crystal	system	functional	remark	result
hydroxylated m-ZrO2(-111) at a bridging OH coverage of 4.5 nm⁻²	C atom (bonded to 2 H, N and C) of intact adsorbed BuNH2, surface coverage 0.75 nm⁻²	r2SCAN on r2SCAN+rVV10 geometries	a bond of the surface opens	atoms-in-molecules (AIM) charge on C in the ground state 0.40 e; Q_Bader of C (final state, incl. core-hole charge) -0.75 e; adsorbate Bader electron gain in the core-hole state (overstates charge transfer) 0.13
fluorinated monoclinic HfO2(-111) surface (18.3 F/nm²)	C atom (bonded to H, C and 2 Co) of intact adsorbed dicobalt hexacarbonyl tert-butylacetylene, surface coverage 0.76 nm⁻²	r2SCAN on r2SCAN+rVV10 geometries	the surface is metastable, as it has a lower form; a bond of the surface opens	atoms-in-molecules (AIM) charge on C in the ground state -0.38 e
hydroxyl-terminated alpha-Al2O3(1-102) with 4.1 terminal and 4.1 bridging OH groups per square nanometer	C atom (bonded to 3 H and C; 3.3 Å above the adsorbate-free surface's top heavy atom) of intact adsorbed acetylacetone (enol), surface coverage 0.82 nm⁻²	r2SCAN on r2SCAN+rVV10 geometries	at best metastable, as a reacted form is lower	atoms-in-molecules (AIM) charge on C in the ground state 0.02 e; Q_Bader of C (final state, incl. core-hole charge) -1.10 e; adsorbate Bader electron gain in the core-hole state (overstates charge transfer) 0.09
clean (110)-oriented RuAl surface	C atom (bonded to H and 2 C, and to Ru and Al of the surface) of intact adsorbed CoCp2, surface coverage 1.00 nm⁻²	r2SCAN on r2SCAN+rVV10 geometries	partly dissociated, with a bond stretched by over 18%; may be in another magnetic state; at best metastable, as a reacted form is lower	atoms-in-molecules (AIM) charge on C in the ground state -0.35 e; Q_Bader of C (final state, incl. core-hole charge) -1.26 e; adsorbate Bader electron gain in the core-hole state (overstates charge transfer) 0.85
hydroxylated anatase TiO2(001) surface (4.7 terminal OH/nm²)	C atom (in C6H18N3O3Ti; bonded to 2 H, N and O) of the adsorbed product of the step O-Ti(NMe2)3* + O3 → O-Ti(NMe2)2(NMeCH2-OOOH)* (earlier: Ti(NMe2)4 binds at O-H and loses NMe2 as HNMe2), surface coverage 0.78 nm⁻²	r2SCAN on r2SCAN+rVV10 geometries	the real surface's full reconstruction is left out; the product may have lower forms	atoms-in-molecules (AIM) charge on C in the ground state 0.81 e; Q_Bader of C (final state, incl. core-hole charge) -0.29 e; adsorbate Bader electron gain in the core-hole state (overstates charge transfer) 0.12
clean (110) surface of molybdenum	C atom (in C11H10Co2O5; bonded to O and Co, and to 3 Mo of the surface; one of 4 alike) of the adsorbed product of the step CCTBA → CO* + C11H10Co2O5* (CCTBA dissociates at its Co-C bond), surface coverage 0.89 nm⁻²	r2SCAN on r2SCAN+rVV10 geometries	the product may have lower forms	atoms-in-molecules (AIM) charge on C in the ground state 0.17 e; Q_Bader of C (final state, incl. core-hole charge) -0.49 e; adsorbate Bader electron gain in the core-hole state (overstates charge transfer) 1.09; highest minus lowest initial-state C 1s core-level shift (CLS) among like atoms 0.36 eV
clean (111) surface of copper	C atom (bonded to 3 H and C) of intact adsorbed C2H5, surface coverage 1.14 nm⁻²	r2SCAN on r2SCAN+rVV10 geometries	-	atoms-in-molecules (AIM) charge on C in the ground state 0.01 e; Q_Bader of C (final state, incl. core-hole charge) -1.10 e; adsorbate Bader electron gain in the core-hole state (overstates charge transfer) 0.44
clean (0001) surface of ruthenium	C atom (bonded to 3 H and B, and to Ru of the surface; one of 3 alike) of intact adsorbed BMe3, surface coverage 0.99 nm⁻²	r2SCAN on r2SCAN+rVV10 geometries	-	atoms-in-molecules (AIM) charge on C in the ground state -0.73 e; Q_Bader of C (final state, incl. core-hole charge) -1.37 e; adsorbate Bader electron gain in the core-hole state (overstates charge transfer) 0.58